Relaxed structures from a DFT study of MoO2Cl2 adsorbed on fluorinated anatase TiO2(001), with 4.7 terminal F per nm²

They can include metastable forms and reference structures, such as a clean host or a free molecule. Learned potentials proposed many of the starting structures, and made any amorphous part.

A slab (Cl2F12MoO68Ti36), relaxed in r2SCAN+rVV10 with the first 57 atoms held:
119
Lattice="11.3252 0 0 0 11.3252 0 0 0 31" pbc="T T F"
F 3.768 4.335 5.008
F 7.544 4.325 5
F 11.319 4.337 5.009
F 3.769 6.906 5.009
F 7.546 6.896 5.016
F 11.319 6.907 5.008
O 3.77 1.609 5.82
O 7.545 1.607 5.821
O 11.318 1.609 5.819
O 3.769 9.633 5.819
O 7.543 9.63 5.817
O 11.322 9.633 5.818
Ti 3.769 3.296 6.407
Ti 7.545 3.295 6.405
Ti 11.319 3.296 6.407
Ti 3.769 7.946 6.407
Ti 7.545 7.944 6.408
Ti 11.32 7.946 6.406
Ti 3.769 11.283 6.59
Ti 7.544 11.28 6.59
Ti 11.319 11.283 6.589
O 1.882 3.5 6.858
O 5.658 3.503 6.857
O 9.432 3.503 6.857
O 1.882 7.74 6.858
O 5.657 7.74 6.858
O 9.433 7.743 6.859
O 1.882 11.284 6.949
O 5.657 11.283 6.949
O 9.432 11.28 6.949
O 3.77 3.715 8.383
O 7.545 3.715 8.383
O 11.32 3.714 8.383
O 3.77 7.529 8.384
O 7.545 7.529 8.384
O 11.32 7.528 8.384
O 3.769 11.283 8.504
O 7.545 11.282 8.504
O 11.319 11.285 8.504
Ti 1.884 3.74 8.813
Ti 5.659 3.74 8.813
Ti 9.433 3.74 8.813
Ti 1.882 7.504 8.814
Ti 5.657 7.505 8.814
Ti 9.433 7.505 8.814
Ti 1.882 11.285 8.899
Ti 5.657 11.286 8.899
Ti 9.432 11.286 8.899
O 1.883 5.622 9.229
O 5.657 5.622 9.229
O 9.433 5.622 9.229
O 1.882 1.847 9.27
O 5.657 1.847 9.27
O 9.431 1.847 9.27
O 1.881 9.396 9.271
O 5.657 9.396 9.271
O 9.433 9.396 9.272
O 1.884 3.74 10.809
O 5.626 3.744 10.795
O 9.463 3.744 10.799
O 1.884 7.498 10.848
O 5.631 7.489 10.837
O 9.462 7.489 10.836
O 1.881 11.295 10.854
O 5.665 11.294 10.868
O 9.424 11.294 10.868
Ti 1.88 1.864 11.205
Ti 5.685 1.865 11.207
Ti 9.398 1.866 11.211
Ti 5.627 5.619 11.236
Ti 9.468 5.622 11.238
Ti 1.885 5.63 11.256
Ti 1.882 9.381 11.282
Ti 5.683 9.368 11.28
Ti 9.411 9.369 11.28
O 3.773 1.851 11.608
O 7.542 1.914 11.606
O 11.309 1.853 11.61
O 7.546 5.559 11.623
O 7.546 9.377 11.61
O 0.009 5.575 11.691
O 3.762 5.576 11.694
O 0.002 9.427 11.699
O 3.765 9.427 11.699
O 1.881 1.873 13.17
O 5.676 1.969 13.17
O 9.404 1.954 13.186
O 1.886 5.467 13.241
O 5.662 5.473 13.216
O 9.436 5.507 13.216
O 9.439 9.446 13.243
O 5.654 9.455 13.242
O 1.883 9.61 13.24
Ti 3.775 1.863 13.5
Ti 11.306 1.865 13.499
Ti 7.534 1.784 13.58
Ti 7.546 5.586 13.556
F 7.539 7.484 13.558
Ti 0.006 5.226 13.682
Ti 3.761 5.218 13.682
Ti 7.548 9.541 13.721
Ti 3.779 9.809 13.667
Ti 11.314 9.809 13.671
O 7.556 0.027 13.759
O 3.832 0.191 14.213
O 11.262 0.189 14.214
O 7.589 3.744 14.241
O 3.775 3.541 14.267
O 11.32 3.546 14.25
F 3.825 6.223 15.111
F 11.291 6.234 15.108
F 0.041 8.816 15.107
F 3.727 8.807 15.098
O 7.537 5.803 15.541
F 7.542 9.256 15.457
Cl 7.218 1.714 16.071
Mo 7.664 4.145 16.163
O 9.213 4.022 16.756
Cl 6.214 4.224 17.875

A slab (Cl2F12MoO68Ti36), relaxed in r2SCAN+rVV10 with the first 57 atoms held:
119
Lattice="11.3252 0 0 0 11.3252 0 0 0 31" pbc="T T F"
F 3.768 4.335 5.008
F 7.544 4.325 5
F 11.319 4.337 5.009
F 3.769 6.906 5.009
F 7.546 6.896 5.016
F 11.319 6.907 5.008
O 3.77 1.609 5.82
O 7.545 1.607 5.821
O 11.318 1.609 5.819
O 3.769 9.633 5.819
O 7.543 9.63 5.817
O 11.322 9.633 5.818
Ti 3.769 3.296 6.407
Ti 7.545 3.295 6.405
Ti 11.319 3.296 6.407
Ti 3.769 7.946 6.407
Ti 7.545 7.944 6.408
Ti 11.32 7.946 6.406
Ti 3.769 11.283 6.59
Ti 7.544 11.28 6.59
Ti 11.319 11.283 6.589
O 1.882 3.5 6.858
O 5.658 3.503 6.857
O 9.432 3.503 6.857
O 1.882 7.74 6.858
O 5.657 7.74 6.858
O 9.433 7.743 6.859
O 1.882 11.284 6.949
O 5.657 11.283 6.949
O 9.432 11.28 6.949
O 3.77 3.715 8.383
O 7.545 3.715 8.383
O 11.32 3.714 8.383
O 3.77 7.529 8.384
O 7.545 7.529 8.384
O 11.32 7.528 8.384
O 3.769 11.283 8.504
O 7.545 11.282 8.504
O 11.319 11.285 8.504
Ti 1.884 3.74 8.813
Ti 5.659 3.74 8.813
Ti 9.433 3.74 8.813
Ti 1.882 7.504 8.814
Ti 5.657 7.505 8.814
Ti 9.433 7.505 8.814
Ti 1.882 11.285 8.899
Ti 5.657 11.286 8.899
Ti 9.432 11.286 8.899
O 1.883 5.622 9.229
O 5.657 5.622 9.229
O 9.433 5.622 9.229
O 1.882 1.847 9.27
O 5.657 1.847 9.27
O 9.431 1.847 9.27
O 1.881 9.396 9.271
O 5.657 9.396 9.271
O 9.433 9.396 9.272
O 1.847 3.745 10.796
O 5.693 3.746 10.801
O 9.432 3.738 10.808
O 1.853 7.487 10.835
O 5.686 7.489 10.834
O 9.432 7.497 10.848
O 1.893 11.293 10.87
O 5.644 11.293 10.868
O 9.433 11.295 10.855
Ti 1.925 1.867 11.211
Ti 5.611 1.867 11.214
Ti 9.431 1.863 11.208
Ti 1.831 5.619 11.234
Ti 5.71 5.624 11.236
Ti 9.431 5.629 11.252
Ti 1.903 9.369 11.279
Ti 5.633 9.372 11.279
Ti 9.432 9.381 11.281
O 7.535 1.847 11.61
O 0.004 1.853 11.61
O 3.768 1.921 11.598
O 3.772 5.548 11.629
O 3.769 9.365 11.609
O 7.56 5.572 11.685
O 11.305 5.571 11.685
O 7.55 9.428 11.698
O 11.313 9.428 11.696
O 5.627 1.943 13.187
O 9.433 1.875 13.172
O 1.909 1.976 13.184
O 1.874 5.504 13.208
O 5.671 5.547 13.219
O 9.434 5.475 13.237
O 1.873 9.432 13.241
O 5.662 9.446 13.241
O 9.434 9.604 13.24
Ti 0.004 1.867 13.495
Ti 7.53 1.86 13.494
Ti 3.772 5.585 13.515
Ti 3.762 1.763 13.619
F 3.772 7.479 13.566
O 3.755 0.007 13.732
Ti 7.558 5.232 13.689
Ti 11.309 5.225 13.684
Ti 3.768 9.527 13.715
Ti 0.003 9.806 13.667
Ti 7.538 9.804 13.667
O 0.061 0.189 14.204
O 7.492 0.184 14.213
O 7.538 3.548 14.236
O 3.824 3.82 14.221
O 0.002 3.547 14.264
F 0.029 6.23 15.112
F 7.531 6.209 15.137
F 7.585 8.796 15.094
F 11.276 8.816 15.107
F 3.768 9.244 15.453
O 3.74 1.849 15.619
Cl 3.592 5.954 15.982
Mo 3.935 3.527 16.165
O 5.498 3.604 16.728
Cl 2.522 3.556 17.911
